Simulation summary

At the PBEsol on r2SCAN+rVV10 geometries level, the 8-formula-unit CaTiO3 perovskite supercell with 2 Na substituted for Ca and 2 Ta for Ti (single SQS, zero stress, space group P1, pseudocubic axes with a ≤ b ≤ c) (remark: not checked against measurements) shows a site-averaged aa component of the O Born effective charge tensor of -3.06 e, a mean Born effective charge Z*bb of O of -3.05 e and an average c-axis Born charge of oxygen of -2.94 e.